Computed values

crystal	space group	case	method	remark	result
CoMn2Ge	F-43m, cubic	magnesium on the cobalt site, 1 in 8	r²SCAN	doubtful: the run may have ended in a false, metastable or unconverged electronic or spin state	average DOS within approximately ±0.4 eV of the Fermi level 0.515 states/eV per atom; electron spin polarization in an energy window around EF -31.74 %; M_tot per cell 66.81 μ_B; largest atomic spin magnetic moment 3.855 μ_B
VW3S5Se3	P3m1, trigonal	-	v2-sregTM	-	average DOS within approximately ±0.4 eV of the Fermi level 0.145 states/eV per atom; electron spin polarization in an energy window around EF -26.80 %; largest atomic spin magnetic moment 0.849 μ_B